First-principles data

rev-vdW-DF2 run on Y2Ni2Si (Immm) finished: electronic density of states near the Fermi level (within about 0.2 eV) = 0.724 states/eV per atom
MS1 run on Nb2ZnGa5 (Cmmm) finished: electronic density of states near the Fermi level (within about 0.2 eV) = 0.258 states/eV per atom
r²SCAN+rVV10 run on YZrIr2Al (I-4m2) finished: electronic density of states near the Fermi level (within about 0.2 eV) = 0.707 states/eV per atom
GGA-PBEsol run on MoRu (Pmma) finished: electronic density of states near the Fermi level (within about 0.2 eV) = 1.232 states/eV per atom, G_Hill = 105.5 GPa, Young's modulus (Voigt–Reuss–Hill average) = 283.8 GPa, Voigt-Reuss-Hill Poisson ratio ν_VRH = 0.344, polycrystalline longitudinal sound velocity = 6.243 km/s, speed of sound (shear waves, polycrystal) = 3.042 km/s
HSE06 hybrid DFT run on FeCo2Ga (Fm-3m), -1.5% uniaxial strain along [111] finished: electronic density of states near the Fermi level (within about 0.2 eV) = 0.719 states/eV per atom, spin polarization P close to the Fermi level = -64.87 %, maximum atom-resolved spin moment = 3.225 Bohr magnetons, ΔE vs. the undeformed cell = 1.900 meV per atom, axial stress under uniaxial loading (tensile positive) = -2.103 GPa
HSE06 hybrid DFT run on Rh3CuAl4 (P4/mmm) finished: electronic density of states near the Fermi level (within about 0.2 eV) = 0.163 states/eV per atom
r2SCAN meta-GGA run on BaAgGa3 (I-4m2) finished: electronic density of states near the Fermi level (within about 0.2 eV) = 0.415 states/eV per atom
HSE06 hybrid DFT run on WGe2 (I4/mmm), +0.5% uniaxial strain along [110] finished: electronic density of states near the Fermi level (within about 0.2 eV) = 0.105 states/eV per atom, ΔE vs. the undeformed cell = 0.452 meV per atom, axial stress under uniaxial loading (tensile positive) = 2.018 GPa
r2SCAN meta-GGA run on Y2CoPdC (P4/mmm) finished: electronic density of states near the Fermi level (within about 0.2 eV) = 0.446 states/eV per atom, orientationally averaged unscreened plasma frequency = 4.589 eV, Drude ħω_p (ab-plane component) = 3.610 eV, ħω_p,c = 6.092 eV, (ρλ)_avg over directions = 13.41 10⁻¹⁶ Ω m², resistivity–mean free path product in the basal plane = 20.63 10⁻¹⁶ Ω m²
DFT-LDA run on MgCoSb (F-43m) finished: electronic density of states near the Fermi level (within about 0.2 eV) = 0.846 states/eV per atom, mean Fermi speed = 4.689 10⁵ m/s, G_Hill = 50.34 GPa, Young's modulus (Voigt–Reuss–Hill average) = 130.6 GPa, elastic stiffness coefficient c11 = 181.8 GPa, elastic stiffness coefficient c12 = 69.70 GPa
GGA-PBEsol run on Ti6O (P-31m), -1% uniaxial deformation along [11-20] finished: electronic density of states near the Fermi level (within about 0.2 eV) = 0.757 states/eV per atom, ΔE vs. the undeformed cell = 0.759 meV per atom, axial stress under uniaxial loading (tensile positive) = -1.564 GPa
r²SCAN-L run on Nb2SiP (P4mm) finished: electronic density of states near the Fermi level (within about 0.2 eV) = 0.504 states/eV per atom, mean Fermi speed = 4.126 10⁵ m/s